DFT (LDA) gives a 4-layer WSe2 slab in the AbA CaC AbA BaB configuration (bottom-up stacking notation, uppercase anions) (remark: not checked against measurements) a change in average atomic-site electrostatic potential from layer 1 to layer 2 (numbered from the bottom up) of 75.8 mV, a change in average atomic-site electrostatic potential from layer 2 to layer 3 (numbered from the bottom up) of -62.1 mV and a change in average atomic-site electrostatic potential from layer 3 to layer 4 (numbered from the bottom up) of -14.4 mV.
rev-vdW-DF2 gives a 5-layer stack of BN in Ab Ba Cb Bc Cb stacking (bottom-up stacking notation, uppercase anions) (remark: not checked against measurements) a change in average atomic-site electrostatic potential from layer 1 to layer 2 (numbered from the bottom up) of 24.3 mV, a change in average atomic-site electrostatic potential from layer 2 to layer 3 (numbered from the bottom up) of -134.7 mV, a change in average atomic-site electrostatic potential from layer 3 to layer 4 (numbered from the bottom up) of -3.5 mV and a change in average atomic-site electrostatic potential from layer 4 to layer 5 (numbered from the bottom up) of -28.6 mV.
rev-vdW-DF2 predicts that 3-layer MoSe2 with AbA CaC AbA stacking (bottom-up stacking notation, uppercase anions) (remark: not checked against measurements) has a change in average atomic-site electrostatic potential from layer 1 to layer 2 (numbered from the bottom up) of 61.0 mV and a change in average atomic-site electrostatic potential from layer 2 to layer 3 (numbered from the bottom up) of -61.0 mV.
rev-vdW-DF2 with spin-orbit coupling predicts that a 4-layer MoS2 slab in the AbA CaC AbA BaB configuration (bottom-up stacking notation, uppercase anions) (remark: not checked against measurements) has a change in average atomic-site electrostatic potential from layer 1 to layer 2 (numbered from the bottom up) of 70.0 mV, a change in average atomic-site electrostatic potential from layer 2 to layer 3 (numbered from the bottom up) of -62.0 mV and a change in average atomic-site electrostatic potential from layer 3 to layer 4 (numbered from the bottom up) of -10.3 mV.
rev-vdW-DF2 with spin-orbit coupling gives a 4-layer stack of InSe in AbbA BccB CaaC AccA stacking (bottom-up stacking notation, uppercase anions) (remark: not checked against measurements) a change in average atomic-site electrostatic potential from layer 1 to layer 2 (numbered from the bottom up) of 12.5 mV, a change in average atomic-site electrostatic potential from layer 2 to layer 3 (numbered from the bottom up) of -9.7 mV and a change in average atomic-site electrostatic potential from layer 3 to layer 4 (numbered from the bottom up) of -19.2 mV.
DFT (LDA) gives a 5-layer stack of WS2 in AbA BcB AbA BaB CbC stacking (sites lettered from the bottom, anions in capitals) (remark: not checked against measurements) a change in average atomic-site electrostatic potential from layer 1 to layer 2 (numbered from the bottom up) of -65.6 mV, a change in average atomic-site electrostatic potential from layer 2 to layer 3 (numbered from the bottom up) of 76.4 mV, a change in average atomic-site electrostatic potential from layer 3 to layer 4 (numbered from the bottom up) of 0.9 mV and a change in average atomic-site electrostatic potential from layer 4 to layer 5 (numbered from the bottom up) of 66.6 mV.